DFT results

Sr4SiGeO8 in F222 by HSE06 → computed band gap 5.34 eV
Ca2CoC2N2 in Ibam, substitutional gallium impurity at the cobalt site, on 1 of 4 sublattice sites by LDA → substitution energy 2.83 eV
Ta-Nb compound Ta3Nb13 in Amm2, neutral niobium antisite on the tantalum site (next to 6 Nb and 2 Ta), 32-site supercell by r2SCAN+SOC → electronic density of states near the Fermi level (within about 0.4 eV) 1.357 states/eV per atom
Sc2CoSnO6 (scandium cobalt tin oxide) in R3 by LDA → maximum local spin moment 2.543 μ_B